BEEF-vdW predicts that IrCu2Al4 in Cmmm has an elastic Debye temperature of 465.8 K.